Computed values

[GGA-PBEsol] HfZrIn (space group #194): volume = 21.3 Å³ per atom
[r²SCAN+SOC] Al4NSb3 (space group I-42m), +4.5% uniaxial strain along [110]: volume = 23.3 Å³ per atom